Calculated properties

Compound, Space group, Case, Theory, Calculated band gap [eV]
Pt3Ag, Pmm2, -, r2SCAN, 0.00
LaIr2Ga2, I4/mmm, -, PBEsol, 0.00
Ca2Ir3As4, P4mm, +0.75% uniaxial strain along [001], PBEsol, 0.00
CuZnS2O8, C2/m, +1.5% biaxial strain parallel to (001), HISS, 4.33
Pt3AgCu4, Pmm2, "under uniaxial strain of -3% in the [010] direction, other dimensions fixed", r2SCAN, 0.00
C6H5BrN2, P-1, -, DD-RSH-CAM, 4.65
Pb3Te2Br2, C2/m, "(001) plane strained biaxially by +1.5%, remaining dimensions unchanged", HSE06, 1.60
1T-SiTe2, P-3m1, +2.4% uniaxial strain along [1-100], MN15-L, 0.00
Y4CoNi3Sn2, Cm, -, HSE06, 0.00
BaPdZn3, Pm-3m, at 6 GPa, HSEsol, 0.00
V5W3, P4/mmm, -, PBEsol, 0.00
Ti2Co4Al3, P-3m1, -, PBEsol, 0.00